Crystal & Space group & System & Functional & Remark & Defect bond length d_H-As from a single-k-point calculation in the 64-site supercell [Å] \\
\hline
zinc-blende GaAs & F-43m & Cu on Ga's site next to interstitial H, charge -1, C3v symmetry & HSE06 at r2SCAN's lattice & - & 1.524 \\
zinc-blende AlAs & F-43m & vacancy of Al next to interstitial H, charge 0, C3v symmetry & RPBE at r2SCAN's lattice & the ground state's spin is unsure & 1.528 \\